Simulation summary

Calculations on AuCu2GaS2Se2 (Fmm2) (superlattice, 1/1 stacking) with TASK yield a DOS within ~0.4 eV of EF of 0.564 states/eV per atom.
Calculations on S4VZn2 (I-4) with AM05 yield a total magnetic moment per atom of 0.1 μ_B/atom.
Calculations on AsBSi2 (I-42d) with PET-MAD-S 1.6 (machine-learned potential) yield an isotropic shear modulus μ (Hill approximation) of 76.38 GPa, an E_Hill of 185.0 GPa, an elastic tensor component C11 of 180.8 GPa, an elastic tensor component C12 of 65.90 GPa, an elastic tensor component C13 of 71.01 GPa and an elastic tensor component C33 of 182.4 GPa.
With r2SCAN+D3(BJ), we obtain for AuCuF2S2 (P2/m) (superlattice, 1/1 stacking) (remark: doubtful) a lattice constant a of 5.197 Å.
With DFT-r2SCAN, we obtain for MnGaB (C2/m) a volumetric mass density of 7.258 g/cm^3, an average distance from each atom to its closest neighbor of 1.991 Å, a lattice constant a of 7.468 Å, a unit-cell edge length b of 2.929 Å and an interaxial angle β in the conventional cell of 92.06 °.
Calculations on CaS2Y (P4/mmm) with MACE-MPA-0 (machine-learned potential) yield a K0 of 74 GPa.
Calculations on a sheet of As2STe2 with HSE06+D3 yield an E_vac − E_CBM of 3.8 eV.
With AK13, we obtain for wurtzite GaN an electron band mass of 0.22 m₀. In the lab, it shows an electron mass of 0.2 m_e (wurtzite, at band edge).